Crystal & Space group & Case & Theory & Remark & Result \\
\hline
NiAu2Sn4 & C2/m & (001) surface, 11.5 Å film & GGA-PBEsol & - & electron work function 4.45 eV \\
Nb6Mo5Al & Immm & (001) surface, 13.6 Å film & GGA-PBEsol & - & theoretical energy gap 0.00 eV \\
hexagonal ScRbSe2O6 & P6_3mc, no. 186 & neutral O-site vacancy (VO) (3-fold site), 40-atom cell, from the pure elements & r²SCAN & - & formation enthalpy 3.02 eV \\
orthorhombic Al8Ga3La3 & Immm, no. 71 & - & GGA-PBEsol & - & lattice parameter along the a axis 4.433 Å; lattice parameter b 10.12 Å; cell parameter along the c axis 12.81 Å \\
orthorhombic AlCo6Fe5 & Immm, no. 71 & (001) face, 6.0 Å film & GGA-PBEsol & - & mean density of states in a window of roughly ±0.2 eV centred on EF 0.896 states/eV per atom; electron spin polarization in an energy window around EF -45.17 %; largest on-site spin moment 2.875 Bohr magnetons \\
hexagonal Sn3CoIr2Sc3 & P-62m, no. 189 & - & PBEsol+DMFT & - & largest lasting magnetic moment of any d shell in the paramagnetic regime 0.332 Bohr magnetons; largest instantaneous d-shell moment m_inst 1.375 Bohr magnetons \\
SnSi3C & Cm & neutral Si vacancy (site 4 of 6), 30-atom cell & GGA-PBEsol & doubtful: this method may have relaxed the cell to another structure than the given one & mean density of states in a window of roughly ±0.4 eV centred on EF 0.161 states/eV per atom \\
trigonal Ga8P7As & P3m1, no. 156 & - & HSE & - & theoretical largest gap near EF 1.877 eV; theoretical E_gap (HOMO-LUMO) 1.877 eV \\